Computed values

HSE06 run on β-YSF finished: theoretical least direct gap = 4.36 eV, theoretical band gap with spin-orbit coupling = 3.55 eV
HSE06 run on VSeCl (#12) finished: theoretical least direct gap = 1.68 eV
HSE06 run on TcCeSrN₄ (#11) finished: theoretical least direct gap = 1.89 eV
HSE06 run on Pb₂BO₃F (#176) finished: theoretical least direct gap = 4.43 eV, theoretical band gap with spin-orbit coupling = 4.22 eV, theoretical least direct gap with spin-orbit coupling = 4.22 eV